Computed values

| Compound | Space group | Theory | Remark | Result |
|---|---|---|---|---|
| Fe5Ir6Ga | C2/m | PET-OMat-S (machine-learned potential) | not the ground state | VRH shear modulus G 160.1 GPa; E$_{Hill}$ 412.6 GPa; max. Γ phonon freq. (computed cell) 282.2 1/cm; Hill-averaged Poisson ratio 0.289; speed of sound (longitudinal, polycrystalline) 5.753 km s⁻¹; S-wave velocity of the polycrystalline material 3.134 km s⁻¹ |
| BiI$_2$Br | P1, #1 | r2SCAN+D3(BJ) | - | VRH shear modulus G 5.61 GPa; E$_{Hill}$ 14.24 GPa; excess enthalpy over a mechanical mixture of R$\bar{3}$ BiBr$_3$ and R$\bar{3}$ BiI$_3$ 5.219 meV per atom; Hill-averaged Poisson ratio 0.270 |
| Y$_2$C$_3$N$_6$ | C2/m, #12 | PBEsol | - | VRH shear modulus G 45.36 GPa; E$_{Hill}$ 119.5 GPa; Hill-averaged Poisson ratio 0.317 |
| Zr5Ag | P4/mmm | PET-OMat-S (machine-learned potential) | - | VRH shear modulus G 35.08 GPa; E$_{Hill}$ 93.12 GPa; elastic constant C$_{11}$ 138.0 GPa; elastic constant C$_{12}$ 48.01 GPa; elastic constant C$_{13}$ 80.52 GPa; elastic constant C$_{33}$ 115.9 GPa |
| V3C | Cmcm | PET-MAD-S 1.6 (machine-learned potential) | - | VRH shear modulus G 108.1 GPa; E$_{Hill}$ 278.3 GPa; Hill-averaged Poisson ratio 0.287; speed of sound (longitudinal, polycrystalline) 7.522 km s⁻¹; S-wave velocity of the polycrystalline material 4.111 km s⁻¹; θ$_D$ from elastic constants 619.5 K |
| Cs5KH4F2 | C2/m | PET-MAD-S 1.6 (machine-learned potential) | - | VRH shear modulus G 8.48 GPa; E$_{Hill}$ 20.86 GPa; max. Γ phonon freq. (computed cell) 693.6 1/cm; excess enthalpy over a mechanical mixture of Immm K$_3$H$_2$F and Immm Cs$_3$H$_2$F 11.29 meV per atom; Hill-averaged Poisson ratio 0.230; speed of sound (longitudinal, polycrystalline) 2.587 km s⁻¹ |
| BaSrZrTiO6 | F-43m | SevenNet-0+D3(BJ) (machine-learned potential) | - | VRH shear modulus G 87.82 GPa; E$_{Hill}$ 223.7 GPa; max. Γ phonon freq. (computed cell) 805.9 1/cm; Hill-averaged Poisson ratio 0.274; speed of sound (longitudinal, polycrystalline) 7.082 km s⁻¹; S-wave velocity of the polycrystalline material 3.952 km s⁻¹ |
| NdRu2CP | Cmcm | PET-OMat-S (machine-learned potential) | - | VRH shear modulus G 77.54 GPa; E$_{Hill}$ 203.4 GPa; max. Γ phonon freq. (computed cell) 852.0 1/cm; Hill-averaged Poisson ratio 0.312; speed of sound (longitudinal, polycrystalline) 5.796 km s⁻¹; S-wave velocity of the polycrystalline material 3.032 km s⁻¹ |
| BaSrAgBi | F$\bar{4}$3m, #216 | PET-OMat-S (machine-learned potential) | - | VRH shear modulus G 16.02 GPa; E$_{Hill}$ 40.44 GPa; elastic constant C$_{11}$ 54.63 GPa; elastic constant C$_{12}$ 15.17 GPa; elastic constant C$_{44}$ 13.94 GPa; Hill-averaged Poisson ratio 0.262 |
| Ni$_8$PdAuSn$_2$ | P$\bar{1}$, #2 | PET-OMat-S (machine-learned potential) | - | VRH shear modulus G 52.25 GPa; E$_{Hill}$ 141.8 GPa; max. Γ phonon freq. (computed cell) 243.7 1/cm; excess enthalpy over a mechanical mixture of C2/m Ni$_4$AuSn and C2/m Ni$_4$PdSn 1.048 meV per atom; Hill-averaged Poisson ratio 0.357; speed of sound (longitudinal, polycrystalline) 4.707 km s⁻¹ |
| Sc$_4$PdNi$_3$ | R$\bar{3}$m, #166 | PET-OMat-S (machine-learned potential) | - | VRH shear modulus G 36.51 GPa; E$_{Hill}$ 98.21 GPa; elastic constant C$_{11}$ 158.9 GPa; elastic constant C$_{12}$ 83.20 GPa; elastic constant C$_{13}$ 75.80 GPa; elastic constant C$_{33}$ 162.9 GPa |
| K3H2Cl | P-3m1 | PBEsol | - | VRH shear modulus G 9.89 GPa; E$_{Hill}$ 24.33 GPa; elastic constant C$_{11}$ 26.68 GPa; elastic constant C$_{12}$ 8.71 GPa; elastic constant C$_{13}$ 9.39 GPa; elastic constant C$_{33}$ 26.64 GPa |
| Ca$_3$Bi$_3$As$_2$PSeS$_2$ | P1, #1 | HSE06 | - | VRH shear modulus G 33.78 GPa; E$_{Hill}$ 83.56 GPa; excess enthalpy over a mechanical mixture of Cm Ca$_3$Bi$_3$As$_2$PS$_3$ and Cm Ca$_3$Bi$_3$As$_2$PSe$_3$ 2.199 meV per atom; Hill-averaged Poisson ratio 0.237; speed of sound (longitudinal, polycrystalline) 4.137 km s⁻¹; S-wave velocity of the polycrystalline material 2.429 km s⁻¹ |
| MoCoGa | I4mm, #107 | PET-OMat-S (machine-learned potential) | - | VRH shear modulus G 84.12 GPa; E$_{Hill}$ 219.1 GPa; elastic constant C$_{11}$ 294.9 GPa; elastic constant C$_{12}$ 115.0 GPa; elastic constant C$_{13}$ 154.8 GPa; elastic constant C$_{33}$ 226.6 GPa |
| AgGaP$_2$Se$_5$S | P1, #1 | MACE-MPA-0+D3(BJ) (machine-learned potential) | - | VRH shear modulus G 16.30 GPa; E$_{Hill}$ 42.29 GPa; max. Γ phonon freq. (computed cell) 503.3 1/cm; excess enthalpy over a mechanical mixture of C2 AgGaP$_2$S$_6$ and C2 AgGaP$_2$Se$_6$ 1.986 meV per atom; Hill-averaged Poisson ratio 0.298 |
| Cd3Zn3S2Te2Se2 | Pm | Stillinger-Weber (force field) | - | VRH shear modulus G 30.05 GPa; E$_{Hill}$ 77.85 GPa; max. Γ phonon freq. (computed cell) 417.6 1/cm; excess enthalpy over a mechanical mixture of Pm Cd$_3$Zn$_3$S$_2$Se$_4$ and Pm Cd$_3$Zn$_3$S$_2$Te$_4$ 0.296 meV per atom; Hill-averaged Poisson ratio 0.295; speed of sound (longitudinal, polycrystalline) 4.386 km s⁻¹ |
| LaPtAuGa$_2$ | P4/nmm, #129 | PBEsol | - | VRH shear modulus G 27.25 GPa; E$_{Hill}$ 75.98 GPa; elastic constant C$_{11}$ 169.4 GPa; elastic constant C$_{12}$ 72.65 GPa; elastic constant C$_{13}$ 108.1 GPa; elastic constant C$_{33}$ 163.3 GPa |
| HgGaTeI | P3m1, #156 | MACE-MPA-0+D3(BJ) (machine-learned potential) | - | VRH shear modulus G 14.55 GPa; E$_{Hill}$ 37.06 GPa; elastic constant C$_{11}$ 56.91 GPa; elastic constant C$_{12}$ 17.51 GPa; elastic constant C$_{13}$ 14.72 GPa; elastic constant C$_{33}$ 41.17 GPa |
| CaVAs$_2$O$_8$ | C2/m, #12 | MACE-MPA-0 (machine-learned potential) | - | VRH shear modulus G 39.54 GPa; E$_{Hill}$ 97.75 GPa; Hill-averaged Poisson ratio 0.236; speed of sound (longitudinal, polycrystalline) 5.508 km s⁻¹; S-wave velocity of the polycrystalline material 3.238 km s⁻¹; θ$_D$ from elastic constants 448.4 K |
| Mn$_4$AlZn$_3$ | I4/mmm, #139 | MACE-MPA-0 (machine-learned potential) | - | VRH shear modulus G 63.81 GPa; E$_{Hill}$ 161.2 GPa; max. Γ phonon freq. (computed cell) 291.5 1/cm; excess enthalpy over a mechanical mixture of P4/mmm MnAl and P4/mmm MnZn 3.478 meV per atom; Hill-averaged Poisson ratio 0.263; speed of sound (longitudinal, polycrystalline) 5.390 km s⁻¹ |
| ordered BeCd$_{0.25}$Zn$_{0.75}$Te$_2$ | P3m1, #156 | SG4 | - | VRH shear modulus G 26.56 GPa; E$_{Hill}$ 68.23 GPa; elastic constant C$_{11}$ 87.48 GPa; elastic constant C$_{12}$ 34.82 GPa |
| Zr4NbC5 | I4/mmm | PET-OMat-S (machine-learned potential) | - | VRH shear modulus G 164.4 GPa; E$_{Hill}$ 397.3 GPa; elastic constant C$_{11}$ 439.0 GPa; elastic constant C$_{12}$ 138.8 GPa; elastic constant C$_{13}$ 100.2 GPa; elastic constant C$_{33}$ 486.9 GPa |
| FrRbK$_2$BrCl$_3$ | Pm, #6 | PET-MAD-S 1.6 (machine-learned potential) | - | VRH shear modulus G 8.34 GPa; E$_{Hill}$ 21.21 GPa; max. Γ phonon freq. (computed cell) 142.5 1/cm; excess enthalpy over a mechanical mixture of P2/m FrRbK$_2$Cl$_4$ and P2/m FrRbK$_2$Br$_4$ 0.847 meV per atom; Hill-averaged Poisson ratio 0.271; speed of sound (longitudinal, polycrystalline) 2.893 km s⁻¹ |
| NiPdZn10 | Imm2 | SevenNet-l3i5 (machine-learned potential) | - | VRH shear modulus G 17.77 GPa; E$_{Hill}$ 50.33 GPa; max. Γ phonon freq. (computed cell) 203.5 1/cm; excess enthalpy over a mechanical mixture of P$\bar{6}$2m PdZn$_5$ and P$\bar{6}$2m NiZn$_5$ 2.841 meV per atom; Hill-averaged Poisson ratio 0.416; speed of sound (longitudinal, polycrystalline) 3.937 km s⁻¹ |
| Mn$_3$NiSe$_6$ | R$\bar{3}$, #148 | MACE-MPA-0 (machine-learned potential) | - | VRH shear modulus G 20.33 GPa; E$_{Hill}$ 52.82 GPa; elastic constant C$_{11}$ 81.94 GPa; elastic constant C$_{12}$ 27.88 GPa; elastic constant C$_{13}$ 29.77 GPa; elastic constant C$_{33}$ 59.48 GPa |
| Rb$_2$K$_2$BeAs$_2$ | R$\bar{3}$m, #166 | PET-OMAD-S (machine-learned potential) | - | VRH shear modulus G 5.49 GPa; E$_{Hill}$ 14.72 GPa; elastic constant C$_{11}$ 26.17 GPa; elastic constant C$_{12}$ 10.32 GPa; elastic constant C$_{13}$ 7.57 GPa; elastic constant C$_{33}$ 36.58 GPa |
| La$_4$CuZn | P4/mmm, #123 | MACE-MPA-0 (machine-learned potential) | - | VRH shear modulus G 15.30 GPa; E$_{Hill}$ 39.79 GPa; elastic constant C$_{11}$ 53.62 GPa; elastic constant C$_{12}$ 27.49 GPa; elastic constant C$_{13}$ 24.43 GPa; elastic constant C$_{33}$ 42.15 GPa |
| Ta$_3$MoRu$_{10}$Co$_2$ | I4/mmm, #139 | SevenNet-0 (machine-learned potential) | - | VRH shear modulus G 36.90 GPa; E$_{Hill}$ 105.7 GPa; max. Γ phonon freq. (computed cell) 207.8 1/cm; excess enthalpy over a mechanical mixture of P4/mmm Ta$_2$Ru$_5$Co and P4/mmm Mo$_2$Ru$_5$Co 18.41 meV per atom; Hill-averaged Poisson ratio 0.433; speed of sound (longitudinal, polycrystalline) 4.950 km s⁻¹ |
| Li$_2$CdSiSe$_4$ | I$\bar{4}$2m, #121 | PBEsol | - | VRH shear modulus G 14.63 GPa; E$_{Hill}$ 38.90 GPa; elastic constant C$_{11}$ 56.70 GPa; elastic constant C$_{12}$ 38.28 GPa; elastic constant C$_{13}$ 28.87 GPa; elastic constant C$_{33}$ 44.23 GPa |
| Mg$_4$PtSi$_2$ | R$\bar{3}$m, #166 | PET-MAD-S 1.6 (machine-learned potential) | - | VRH shear modulus G 37.84 GPa; E$_{Hill}$ 95.06 GPa; elastic constant C$_{11}$ 114.1 GPa; elastic constant C$_{12}$ 40.64 GPa; elastic constant C$_{13}$ 30.30 GPa; elastic constant C$_{33}$ 157.4 GPa |
| In3AlGa3P2As5 | Cm | PBEsol | - | VRH shear modulus G 36.27 GPa; E$_{Hill}$ 92.02 GPa; max. Γ phonon freq. (computed cell) 411.3 1/cm; excess enthalpy over a mechanical mixture of Cm In$_3$Al$_4$P$_2$As$_5$ and Cm In$_3$Ga$_4$P$_2$As$_5$ 0.456 meV per atom; Hill-averaged Poisson ratio 0.269; empirical Vickers hardness estimate 5.477 GPa |
| Sr$_2$La$_2$CoTe$_2$O$_{12}$ | R$\bar{3}$, #148 | PBEsol | - | VRH shear modulus G 47.81 GPa; E$_{Hill}$ 125.2 GPa; elastic constant C$_{11}$ 191.8 GPa; elastic constant C$_{12}$ 109.3 GPa; elastic constant C$_{13}$ 59.93 GPa; elastic constant C$_{33}$ 159.1 GPa |